| crystal | case | functional | remark | result |
|---|---|---|---|---|
| bare (10-10) β-Si$_{3}$N$_{4}$ | C atom (bonded to 2 H, C and O) of intact adsorbed EtOH, adsorbed at a surface density of 0.76 × 10¹⁴ per cm² | PBEsol ΔSCF on r²SCAN+rVV10 geometries | not checked against measurements; a bond of the surface opens; less sure, as electrons probably drifted into a level that the hole pulls down | ΔBE C 1s vs. C bonded to 2 H, O and C in EtOH(g) 1.48 eV |
| monoclinic HfO$_{2}$(-111) hydroxylated to 2.3 bridged and 2.3 terminal OH groups/nm² | C atom (in C9H16HfN2; bonded to H, 2 C and Hf; one of 5 alike) of the adsorbed product of the step O-Hf(C5H5)(NMe2)2* + O → O-Hf(C5H5)(NMe2)(NMeCH2)* + OH (earlier: HfCp(NMe2)3 binds at O-H and loses NMe2 as HNMe2), adsorbed at a surface density of 0.76 × 10¹⁴ per cm² | r²SCAN ΔSCF on r²SCAN+rVV10 geometries | not checked against measurements; the product may have lower forms | ΔE$_{B}$(C 1s) vs. C bonded to H, 2 C and Hf in HfCp(NMe2)3(g) -0.32 eV; initial-state part of the C 1s shift (relative to C bonded to H, 2 C and Hf in gaseous HfCp(NMe2)3) 0.54 eV; final-state (screening) contribution to the C 1s core-level binding-energy shift relative to C bonded to H, 2 C and Hf in gaseous HfCp(NMe2)3 -0.86 eV |
| OH-terminated β-Ga$_{2}$O$_{3}$(010) with 5.8 terminal and 5.8 bridging hydroxyls per nm² | C atom (bonded to 3 H and O) of intact adsorbed MeOH, adsorbed at a surface density of 0.73 × 10¹⁴ per cm² | r²SCAN ΔSCF on r²SCAN+rVV10 geometries | not checked against measurements | C 1s ΔBE vs. C bonded to 3 H and O in MeOH gas -0.57 eV; initial-state part of the C 1s shift (relative to C bonded to 3 H and O in gaseous MeOH) 0.81 eV; final-state (screening) part of the C 1s shift (relative to C bonded to 3 H and O in gaseous MeOH) -1.38 eV |
| 0.25 ML O(hcp)/Ru(0001)-(2×2) | C atom (bonded to 3 H and Pt; C-Pt 2.14 Å) of intact adsorbed Pt(MeCp)Me3, adsorbed at a surface density of 0.99 × 10¹⁴ per cm² | RPBE ΔSCF on r²SCAN+rVV10 geometries | not checked against measurements; partly dissociated, with a bond stretched by over 18% | C 1s XPS chemical shift vs. C bonded to 3 H and Pt in gas-phase (MeCp)PtMe3 (adsorbate-free surface work function added) -0.87 eV |
| model 4 of a 4H-SiC slab with SiO$_{2}$-covered polar surfaces | C atom (bonded to 1 H at 1.08 Å and 3 C at 1.64 to 1.65 Å; 0.9 Å from the defect's centre; 0.9 Å into the 4H-SiC from the interface at the Si face (0001) of 4H-SiC) at a regular C-C bond with added F (charge -1; 0.2 Å into the 4H-SiC from the interface at the Si face (0001) of 4H-SiC) in a stack | HSE06 ΔSCF | atoms' shifts narrowly missed their lab check; one small model of the interface; the passivant doesn't stay bonded at the defect | ΔBE(C 1s) vs. the interior average of defect-free 4H-SiC 2.16 eV |
| a-Ta$_{2}$O$_{5}$ (4.7 OH/nm²) | C atom (in C4H10Al; bonded to 2 H, C and Al; one of 2 alike) of the adsorbed product of the step O-H* + AlEt3 → O-AlEt2* + C2H6, adsorbed at a surface density of 0.79 × 10¹⁴ per cm² | PBEsol ΔSCF on r²SCAN+rVV10 geometries | not checked against measurements; one small patch, and a learned potential made the glass; the surface is metastable, as it has a lower form; the product may have lower forms | ΔE$_{B}$(C 1s) with C bonded to 2 H, C and Al in gas-phase AlEt3 as zero -1.90 eV |
| clean Ir(111) surface | C atom (bonded to O and Co, and to Ir of the surface; one of 3 alike) of intact adsorbed Co(CO)3(NO), adsorbed at a surface density of 0.98 × 10¹⁴ per cm² | RPBE ΔSCF on r²SCAN+rVV10 geometries | not checked against measurements; at best metastable, as a reacted form is lower | C 1s BE shift (adsorbate-free surface WF added, ref. C bound to O and Co in Co(CO)$_{3}$(NO) gas) -2.35 eV |
| gaseous acetonitrile (MeCN) | C atom (bonded to N and C), in the isolated-molecule limit | CCSD(T) with a fixed core hole on r²SCAN+rVV10 geometries | - | shift in C 1s core ionisation energy relative to carbon attached to 4 H in CH$_{4}$ gas 1.94 eV |
| indium phosphide (InP) | C-S pair (C$_{P}$–S$_{P}$), charge 0, atom: C with 4 In at 2.21 to 2.24 Å, part of the defect | r²SCAN ΔSCF | such values missed their lab check; one k-point can split like atoms by about 0.3 eV | C 1s BE shift referenced to the carbon-on-phosphorus defect with charge -1 0.31 eV; initial-state contribution to the C 1s core-level shift relative to substitutional C on the P site in charge state -1 0.30 eV; final-state screening term in ΔE$_{B}$(C 1s) relative to C_P(q = -1) 0.01 eV |
| bare, distorted (100) surface of cubic TaN | C atom (in CF2; bonded to 2 F, and to 2 Ta of the surface) of reacted CF3 (split into CF2 (on Ta) and F (on Ta)), adsorbed at a surface density of 0.65 × 10¹⁴ per cm² | r²SCAN ΔSCF on r²SCAN+rVV10 geometries | not checked against measurements; the thin slab distorts; the surface is metastable, as it has a lower form; the slab is probably too thin, so it may be 0.4 eV off; other products may be lower | work-function-corrected C 1s binding energy shift vs. C with 4 bonded H neighbours in CH$_{4}$ vapour (Φ of the adsorbate-free surface added) -1.62 eV; C 1s binding-energy shift excluding final-state relaxation, with the pre-adsorption surface work function added (reference: C bonded to 4 H in gas-phase CH$_{4}$) 2.75 eV; final-state (FS) term of the C 1s CLS (ref. C bound to 4 H in CH$_{4}$ gas, adsorbate-free surface WF added) -4.37 eV |
| Cl/Si(100)-(2×1) (1 ML, one Cl per dimer atom) | C atom (in C7H6O; bonded to H and 2 C; one of 5 alike) of reacted benzaldehyde (inserted into a surface Si-Si bond), adsorbed at a surface density of 0.85 × 10¹⁴ per cm² | HSE06 ΔSCF on r²SCAN+rVV10 geometries | not checked against measurements; other products may be lower | core-level C 1s binding-energy shift (relative to C bonded to H and 2 C in gaseous benzaldehyde, a mean over 5 such atoms) -1.31 eV |
| (101)-oriented α-cristobalite SiO$_{2}$ with a single-silanol surface concentration of 4.9 × 10¹⁴ cm⁻² | C atom (in C8H21HfN2O; bonded to 3 H and C; one of 4 alike) of the adsorbed product of the step O-Hf(NEt2)3* + H2O → O-Hf(NEt2)2(OH)* + HNEt2 (earlier: Hf(NEt2)4 binds at O-H and loses NEt2 as HNEt2), adsorbed at a surface density of 0.61 × 10¹⁴ per cm² | PBEsol ΔSCF on r²SCAN+rVV10 geometries | not checked against measurements; the product may have lower forms | core-level C 1s binding-energy shift (relative to C bonded to 3 H and C in gaseous Hf(NEt2)4) -0.02 eV |